orthorhombic Cu5ZnSi (Cmcm) by r2SCAN -> permittivity at 633 nm (ε1) -9.6, permittivity at 633 nm (ε2) 23
monoclinic Sr2Au2In (C2/c) by r2SCAN -> permittivity at 633 nm (ε1) -11, permittivity at 633 nm (ε2) 11
monoclinic CuAg5 (C2/m) by r2SCAN -> permittivity at 633 nm (ε1) -16, permittivity at 633 nm (ε2) 1.4
tetragonal ThIr2Si2 (P4/nmm) by r2SCAN -> permittivity at 633 nm (ε1) 5.1, permittivity at 633 nm (ε2) 15
Hf4NiGe4 (C2/m) by r2SCAN -> permittivity at 633 nm (ε1) 5.2, permittivity at 633 nm (ε2) 20
tetragonal TiNbPdCu (P4mm) by r2SCAN -> permittivity at 633 nm (ε1) -0.53, permittivity at 633 nm (ε2) 30
cubic VRu2Zn (Fm-3m) by r2SCAN -> permittivity at 633 nm (ε1) 22, permittivity at 633 nm (ε2) 56
Ca2Pd4GaSn3 (P-4m2) by r2SCAN -> permittivity at 633 nm (ε1) -14, permittivity at 633 nm (ε2) 9.9
BaAg4Sb2 (P42/mnm) by r2SCAN -> permittivity at 633 nm (ε1) 6.8, permittivity at 633 nm (ε2) 22
rhombohedral Ca2MgPd3 (R-3m) by r2SCAN -> permittivity at 633 nm (ε1) -9.2, permittivity at 633 nm (ε2) 11
monoclinic Mg8IrPt2 (C2/m) by r2SCAN -> permittivity at 633 nm (ε1) -11, permittivity at 633 nm (ε2) 13
Y2TaIr4Ga3 (P-4m2) by r2SCAN -> permittivity at 633 nm (ε1) 4.2, permittivity at 633 nm (ε2) 18
tetragonal Ca2NiIr3As4 (P-4m2) by r2SCAN -> permittivity at 633 nm (ε1) -3.8, permittivity at 633 nm (ε2) 11
hexagonal LaNi4Zn (P-6m2) by r2SCAN -> permittivity at 633 nm (ε1) -5.9, permittivity at 633 nm (ε2) 22
trigonal Fe5Co (P-3m1) by r2SCAN -> permittivity at 633 nm (ε1) -2.7, permittivity at 633 nm (ε2) 21
hexagonal Ca2AuZnSn2 (P-6m2) by r2SCAN -> permittivity at 633 nm (ε1) 9.1, permittivity at 633 nm (ε2) 14
orthorhombic Sr3Ag2In3 (Cmcm) by r2SCAN -> permittivity at 633 nm (ε1) -7.9, permittivity at 633 nm (ε2) 14
tetragonal MgZn2In (P4/mmm) by r2SCAN -> permittivity at 633 nm (ε1) -44, permittivity at 633 nm (ε2) 25
Sr2Zn3 (Cmcm) by r2SCAN -> permittivity at 633 nm (ε1) -12, permittivity at 633 nm (ε2) 8.9
orthorhombic Au8ZnIn2 (Immm) by r2SCAN -> permittivity at 633 nm (ε1) -17, permittivity at 633 nm (ε2) 11
monoclinic SnNb5Se8 (C2/m) by r2SCAN -> permittivity at 633 nm (ε1) 3.0, permittivity at 633 nm (ε2) 16
Cs2Lu2Sb2S (I4/mmm) by r2SCAN+rVV10 -> permittivity at 633 nm (ε1) 8.0, permittivity at 633 nm (ε2) 6.3
tetragonal SrAg2Si2 (P4/nmm) by r2SCAN -> permittivity at 633 nm (ε1) -8.7, permittivity at 633 nm (ε2) 7.6
La5Cu4Ag (P4/mmm) by r2SCAN -> permittivity at 633 nm (ε1) -2.4, permittivity at 633 nm (ε2) 14
hexagonal Ho2RhSi3 (P6_3/mmc) by r2SCAN -> permittivity at 633 nm (ε1) 3.4, permittivity at 633 nm (ε2) 23
orthorhombic La2Ni3Zn (Fmmm) by r2SCAN -> permittivity at 633 nm (ε1) -2.7, permittivity at 633 nm (ε2) 24
Y6AgS4 (Cmcm) by r2SCAN -> permittivity at 633 nm (ε1) -6.1, permittivity at 633 nm (ε2) 8.6
Pb4ZrSb3O13 (R3m) by r2SCAN -> permittivity at 633 nm (ε1) 4.1, permittivity at 633 nm (ε2) 0.63
tetragonal FeRuS2 (P-4m2) by r2SCAN+rVV10 -> permittivity at 633 nm (ε1) 4.5, permittivity at 633 nm (ε2) 17
EuNiAl4Si2 (P4/mmm) by r2SCAN -> permittivity at 633 nm (ε1) 9.3, permittivity at 633 nm (ε2) 22
tetragonal Mg7InSn2 (I4/mmm) by r2SCAN -> permittivity at 633 nm (ε1) 12, permittivity at 633 nm (ε2) 39
Mn2VGa (Fm-3m) by r2SCAN -> permittivity at 633 nm (ε1) 4.1, permittivity at 633 nm (ε2) 17